Computed values

DD-r2SCAN run on HfO2 [Pca21], interstitial H next to interstitial O, in its lowest form at each charge (remark: not checked against measurements) finished: relaxation volume (charge +1, Fermi level at the valence band top) = 8.0 Å³, relaxation volume (charge +1, Fermi level at the conduction band bottom) = 9.8 Å³, slope of the formation energy with tensile biaxial strain in the (001) plane (charge +1, Fermi level at the valence band top) = -77 meV/%, slope of the formation energy with tensile strain under uniaxial stress along [100] (charge +1, Fermi level at the valence band top) = -50 meV/%
DFT-r2SCAN run on wurtzite gallium nitride [P6_3mc], P_N–P_N center, in its lowest form at each charge (remark: not checked against measurements) finished: relaxation volume (charge 0) = 28.7 Å³, slope of the formation energy with tensile biaxial strain in the (001) plane (charge 0) = -507 meV/%, slope of the formation energy with tensile strain under uniaxial stress along [100] (charge 0, minimum over orientations) = -174 meV/%, slope of the formation energy with tensile strain under uniaxial stress along [100] (charge 0, maximum over orientations) = -165 meV/%
DFT-PBEsol run on platinum silicide (PtSi) [Pnma], Ti_Pt defect (remark: the crystal distorts easily, so it may depend on the cell) finished: relaxation volume (192-site supercell) = 0.5 Å³, distance from the defect atom to the nearest Si atom = 2.44 Å, displacement of the Ti defect atom from the center of its site = 0.18 Å, Bader charge of the Ti defect atom = 1.16 e
RPBE run on rock-salt tantalum carbide [Fm-3m], Sc_Ta defect (remark: not checked against measurements) finished: relaxation volume = 1.4 Å³, slope of the formation energy with tensile biaxial strain in the (001) plane = -43 meV/%, slope of the formation energy with tensile strain under uniaxial stress along [100] = -18 meV/%
DFT-r2SCAN run on β-silicon nitride [P6_3/m], Ge_N defect, in its lowest form at each charge (remark: not checked against measurements) finished: relaxation volume (charge +1, Fermi level at the valence band top) = 16.5 Å³, relaxation volume (charge +1, Fermi level at the conduction band bottom) = 18.8 Å³, slope of the formation energy with tensile biaxial strain in the (001) plane (charge +1, Fermi level at the valence band top) = -700 meV/%, slope of the formation energy with tensile strain under uniaxial stress along [100] (charge +1, Fermi level at the valence band top) = -202 meV/%
DFT-r2SCAN run on trinickel aluminide (Ni3Al) [Pm-3m], F bound to the Ni vacancy, F next to 1 Al and 2 Ni (remark: run without spin, though r2SCAN would give the crystal moments; rough, from a coarse k-mesh) finished: relaxation volume = 3.5 Å³
DFT-r2SCAN run on bixbyite indium oxide, Cd_In defect, in its lowest form at each charge (remark: not checked against measurements) finished: relaxation volume (charge 0) = 2.5 Å³
HSEsol run on InGaZnO4 [P2/m], F on O's site next to interstitial F, with its cations ordered, in its lowest form at each charge (remark: not checked against measurements) finished: relaxation volume (charge +2, Fermi level at the valence band top) = 14.7 Å³, relaxation volume (charge +2, Fermi level at the conduction band bottom) = 22.0 Å³
DFT-HSE06 run on carbon (C) [Fd-3m], Ti_C defect, in its lowest form at each charge finished: relaxation volume (charge +1, Fermi level at the valence band top) = 11.1 Å³, relaxation volume (charge +1, Fermi level at the conduction band bottom) = 12.0 Å³, slope of the formation energy with tensile biaxial strain in the (001) plane (charge +1, Fermi level at the valence band top, minimum over orientations) = -578 meV/%, slope of the formation energy with tensile biaxial strain in the (001) plane (charge +1, Fermi level at the valence band top, maximum over orientations) = -567 meV/%, slope of the formation energy with tensile strain under uniaxial stress along [110] (charge +1, Fermi level at the valence band top, minimum over orientations) = -393 meV/%, slope of the formation energy with tensile strain under uniaxial stress along [110] (charge +1, Fermi level at the valence band top, maximum over orientations) = -179 meV/%
DFT-HSE06 run on 4H-SiC [P63mc], interstitial H next to interstitial H, in its lowest form at each charge (remark: the pair may not be bound; not checked against measurements) finished: relaxation volume (charge +2, Fermi level at the valence band top) = 6.2 Å³, relaxation volume (charge +2, Fermi level at the conduction band bottom) = 7.0 Å³, slope of the formation energy with tensile biaxial strain in the (001) plane (charge +2, Fermi level at the valence band top) = -238 meV/%, slope of the formation energy with tensile strain under uniaxial stress along [100] (charge +2, Fermi level at the valence band top, minimum over orientations) = -100 meV/%, slope of the formation energy with tensile strain under uniaxial stress along [100] (charge +2, Fermi level at the valence band top, maximum over orientations) = -92 meV/%
DFT-r2SCAN run on periclase (magnesium oxide), Li_Mg–H_i center, in its lowest form at each charge (remark: not checked against measurements) finished: relaxation volume (charge 0) = 2.0 Å³, slope of the formation energy with tensile biaxial strain in the (001) plane (charge 0, minimum over orientations) = -38 meV/%, slope of the formation energy with tensile biaxial strain in the (001) plane (charge 0, maximum over orientations) = -22 meV/%, slope of the formation energy with tensile strain under uniaxial stress along [110] (charge 0, minimum over orientations) = -53 meV/%, slope of the formation energy with tensile strain under uniaxial stress along [110] (charge 0, maximum over orientations) = 17 meV/%
DD-r2SCAN run on hexagonal La2O3 [P-3m1], Cu on La's site, in its lowest form at each charge (remark: not checked against measurements) finished: relaxation volume (charge -2, Fermi level at the valence band top) = 5.5 Å³, relaxation volume (charge -2, Fermi level at the conduction band bottom) = 4.5 Å³, slope of the formation energy with tensile biaxial strain in the (001) plane (charge -2, Fermi level at the valence band top) = -68 meV/%, slope of the formation energy with tensile strain under uniaxial stress along [100] (charge -2, Fermi level at the valence band top, minimum over orientations) = -15 meV/%, slope of the formation energy with tensile strain under uniaxial stress along [100] (charge -2, Fermi level at the valence band top, maximum over orientations) = -9 meV/%
DD-r2SCAN run on α-alumina [R-3c], F_O–V_O center, in the lowest form on its migration path (remark: a rival form or path lies close; not checked against measurements) finished: relaxation volume (charge +1, Fermi level at the valence band top) = -0.2 Å³, relaxation volume (charge +1, Fermi level at the conduction band bottom) = 7.8 Å³
DFT-PBEsol run on face-centered cubic gold, Hf_Au defect (remark: this method missed its lab check) finished: relaxation volume = 2.9 Å³, slope of the formation energy with tensile biaxial strain in the (111) plane = -20 meV/%, slope of the formation energy with tensile strain under uniaxial stress along [100] = -2 meV/%
DFT-PBEsol run on Rh [Fm-3m], vanadium (V, which isn't a vacancy) on Rh's site next to a vacancy of Rh, in the lowest form on its migration path (remark: a rival form or path lies close; this method missed its lab check) finished: relaxation volume = -5.6 Å³
DFT-r2SCAN run on osmium (Os) [P6_3/mmc], O bound to a monovacancy, O next to 3 Os (remark: rough, from a coarse k-mesh) finished: relaxation volume = 0.0 Å³